Calculated properties

Task: estimate the PBE result for the zinc-blende HfC(110) surface (7.1 Å film).
Answer: γ_surf 1.97 J/m^2
In experiments on HfC (phase not stated), the mean surface energy is 2.13 J/m² (1723 K, multiphase equilibrium).

Task: estimate the PBEsol result for InGaAlP3 (Imm2) (remark: doubtful).
Answer: electron effective mass 0.17 m₀

Q: What does PBE give for ordered W0.25Mo0.75 (Cmme)?
A: The average volume per atom is 15.9 A^3/atom.

Task: estimate the LDA result for the hexagonal FeTe(10-10) surface (3.6 Å film) (remark: doubtful: it includes the strain energy of another functional's geometry).
Answer: γ_surf 1.00 J/m^2